According to revPBE, cubic PdRh₃ [Pm3̄m, no. 221] (remark: doubtful: it includes the strain energy of another functional's geometry) has an energy of mixing from Pd and Rh in the Fm-3m structure of 93.05 meV/atom. According to LDA, tetragonal PdRh [P4/mmm, no. 123] (remark: doubtful: it includes the strain energy of another functional's geometry) has an energy of mixing from Pd and Rh in the Fm-3m structure of 102.1 meV/atom.